formula, symmetry, method, energy of formation [eV/atom]
lanthanum gallium bromide La3GaBr3, Pm-3m, r2SCAN+rVV10, -1.61
TlAsTeO6, Imma, r2SCAN meta-GGA, -1.12
manganese tungsten chloride MnWCl5, P-6, r2SCAN+U, -1.22
intermetallic Fe3CoPt, Pnma, GGA-PBE, -0.05
lanthanum magnesium carbide La3MgC, Pm-3m, r2SCAN+rVV10, -0.12
Bi2MnGaO6, Pc, r2SCAN+U+rVV10, -1.71
Ba2OI2, Ibam, r2SCAN+rVV10, -2.51
PdSnS2, C2/c, r2SCAN+rVV10, -0.35